{"formula": "YAg2In", "case": "(110) film, ~10 Å thick, outermost Ag replaced by Au", "xc": "rev-vdW-DF2", "work function Φ [eV]": 3.98}
{"formula": "monoclinic Ge2SbTe4 (1 1 0) surface", "sg": "C2/m", "case": "thickness t = 7.8 Å", "xc": "HSEsol", "electronic DOS in a window of about ±0.2 eV centered on the Fermi energy [states/eV per atom]": 0.397}
{"formula": "monoclinic ordered Cd0.125Zn0.875S0.75Se0.25", "sg": "Cm", "case": "Sb_S center (site 1 of 6), substitution level 1/12", "xc": "HSE", "calculated gap between the highest occupied and lowest unoccupied levels [eV]": 0.000}
{"formula": "tetragonal Sr2PdAg3Sb4", "sg": "P-4m2", "xc": "HSE", "electronic DOS in a window of about ±0.4 eV centered on the Fermi energy [states/eV per atom]": 0.294}
{"formula": "Y2Pt2Ga2Sn", "sg": "P1", "xc": "GGA-PBEsol", "electronic DOS in a window of about ±0.4 eV centered on the Fermi energy [states/eV per atom]": 0.481, "energy relative to the composition-weighted average of Y2Pt2Ga3 and Y2Pt2Sn3 in their C2/m forms [meV/atom]": 1.267}
{"formula": "monoclinic IrTe5", "sg": "C2/m", "xc": "DFT-LDA", "electronic DOS in a window of about ±0.2 eV centered on the Fermi energy [states/eV per atom]": 0.497}
{"formula": "trigonal Y2H2BrI3", "sg": "P3m1", "case": "neutral Ar_i center, cell size N_atoms = 32", "xc": "GLLB-SC", "calculated largest eigenvalue gap in the neighborhood of the Fermi level [eV]": 4.962, "calculated gap between the highest occupied and lowest unoccupied levels [eV]": 4.962}
{"formula": "orthorhombic Co2TiO4 (dicobalt titanate)", "sg": "Imma", "case": "neutral V_O center (next to 3 Co and 1 Ti), cell size N_atoms = 28", "xc": "r²SCAN", "remark": "not the ground state", "average outward movement of the atoms coordinating the defect site [Å]": -0.048, "largest displacement of a host atom [Å]": 0.200}
{"formula": "triclinic Ti13Ni2 (0 1 0) surface", "sg": "P-1", "case": "thickness t = 12.8 Å", "xc": "vdW-DF2", "electronic DOS in a window of about ±0.2 eV centered on the Fermi energy [states/eV per atom]": 1.446}
{"formula": "hexagonal CaNi2Zn3", "sg": "P6/mmm", "xc": "GGA-PBEsol", "electronic DOS in a window of about ±0.4 eV centered on the Fermi energy [states/eV per atom]": 0.495}
{"formula": "Fe4IrCoSi2", "sg": "P-4m2", "case": "Sn substituting for Si, 1 in 8", "xc": "GGA-PBEsol", "remark": "doubtful: the average over energy may be far from the value at the Fermi level itself, and can even change the other way", "electronic DOS in a window of about ±0.4 eV centered on the Fermi energy [states/eV per atom]": 0.632, "spin polarization near E_F [%]": -16.08}
{"formula": "WFe4Zn", "sg": "F-43m", "case": "Co substituting for Fe, 1 in 16", "xc": "HSE", "electronic DOS in a window of about ±0.4 eV centered on the Fermi energy [states/eV per atom]": 0.408, "spin polarization near E_F [%]": 9.33, "total magnetization of the cell [Bohr magnetons]": 34.33, "highest spin moment of any atom [Bohr magnetons]": 2.872}
{"formula": "tetragonal PtNi5 (1 1 0) surface", "sg": "P4/mmm", "case": "thickness t = 5.5 Å", "xc": "r²SCAN", "calculated energy gap [eV]": 0.00}
{"formula": "orthorhombic TaW3 (0 1 0) surface", "sg": "Immm", "case": "thickness t = 4.5 Å", "xc": "r²SCAN", "work function Φ [eV]": 4.65}
{"formula": "tetragonal Cs3Au2Br (1 1 0) surface", "sg": "P4/mmm", "case": "thickness t = 5.9 Å", "xc": "vdW-DF2", "remark": "doubtful: it includes the strain energy of another functional's geometry", "surface formation energy [J m⁻²]": 0.21}
{"formula": "Zr2Ru3PdSi3", "sg": "Amm2", "case": "(010) surface, 16.3 Å film", "xc": "HSE12s", "electronic DOS in a window of about ±0.2 eV centered on the Fermi energy [states/eV per atom]": 0.404}